- lapieite (CuNiSbS3), (001) surface plane, thickness t = 12.1 Å: HISS (remark: doubtful: it includes the strain energy of another functional's geometry) surface formation energy 0.22 J/m²
- SrPd2Sb (Pnma), (100) surface, 11.6 Å film: MS-PBEl (remark: doubtful: it includes the strain energy of another functional's geometry) surface formation energy 0.92 J/m²
- RhAg3Zn4 (P4/mmm), (110) surface, 8.6 Å film: PET-MAD-S 1.6 (machine-learned potential) surface formation energy 1.18 J/m²
- Rb2ZrCl4Br2 (101) surface (#87), thickness t = 17.9 Å: HSE12 (remark: doubtful: it includes the strain energy of another functional's geometry) surface formation energy 0.05 J/m²
- Au2Ag3Zn6 (C2/m), (100) surface, 18.7 Å film: r2SCAN+SOC (remark: doubtful: it includes the strain energy of another functional's geometry) surface formation energy 0.76 J/m²
- Nb2MoCo (110) surface (#225), thickness t = 6.6 Å: SevenNet-l3i5 (machine-learned potential) surface formation energy 1.75 J/m²
- Co3Cu (R-3m), (11-20) surface, 6.1 Å film: r2SCAN+rVV10 (remark: doubtful: it includes the strain energy of another functional's geometry) surface formation energy 2.70 J/m²
- MgLaAu4Zn2 (10-10) surface (#166), thickness t = 3.9 Å: PBEsol surface formation energy 1.08 J/m²
- Au6Sn3Bi (010) surface (#36), thickness t = 10.8 Å: LDA (remark: doubtful: it includes the strain energy of another functional's geometry) surface formation energy 0.85 J/m²
- Sr2CdO3 (10-10) surface (#164), thickness t = 6.1 Å: r2SCAN (remark: doubtful: the cells may differ in a second way, such as a distortion that only some of them made, so their differences needn't come from the stated change) surface formation energy 1.24 J/m²
- Zr2Ta2Rh (110) surface (#139), thickness t = 9.4 Å: HSE06 (remark: doubtful: it includes the strain energy of another functional's geometry) surface formation energy 2.09 J/m²
- In2GaPSb2 (I-4m2), (100) surface, 8.7 Å film: PET-MAD-S 1.6 (machine-learned potential) surface formation energy 0.52 J/m²
- CaPtZnAl2 (100) surface (#107), thickness t = 12.4 Å: PBEsol surface formation energy 1.27 J/m²
- corundum-type divanadium trioxide (10-11) surface (#167), thickness t = 7.9 Å: TM (remark: doubtful: it includes the strain energy of another functional's geometry) surface formation energy 1.91 J/m²
- Pd3NiSb8 (R-3), (0001) surface, 7.4 Å film: HSE06 (remark: doubtful: it includes the strain energy of another functional's geometry) surface formation energy 0.95 J/m²
- InGaB2As4 (P1), (010) surface, 9.2 Å film: r2SCAN+rVV10 (remark: doubtful: it includes the strain energy of another functional's geometry) surface formation energy 0.71 J/m²